crystal; space group; theory; density of electronic states g(E) within roughly 0.2 eV on either side of the Fermi level [states/eV per atom]
tetragonal Ga2Ni2PdRh; P4mm; r2SCAN; 0.690